Computed values

Q: What does HSE06 on r2SCAN+rVV10 geometries give for Al substituting for Hf at the 180° domain wall on (010) in ferroelectric orthorhombic (Pca2_1) HfO2 (opposite tetragonal-mode signs in the two domains, no polar-layer offset (locally Pbca), q = -1, defect at nonpolar parent coordinates (0, 0, 0), 53 Å² of DW per defect, DW motion with O crossing the cation plane) (remark: not checked against measurements)?
A: The pristine-wall migration barrier for the same area of wall is 0.930 eV.